Simulation summary

DFT (r2SCAN) predicts that chromium at the magnesium position in MgO (Fm-3m) (neutral, 4 unpaired electrons) has an on-site IFC of Cr (softest axis) of 13.3 eV/Å², an on-site force constant of Cr along the intermediate principal axis of 13.3 eV/Å² and a maximum principal value of the onsite force-constant tensor Φii of the chromium atom of 16.7 eV/Å².